Computed values

- Si: the Si(001) surface with 2 C and 1 O added, structure c2a969: PBEsol energy relative to the starting structure -0.07 eV
- orthorhombic PaCoB4 (space group No. 65): PBE formation enthalpy -0.59 eV per atom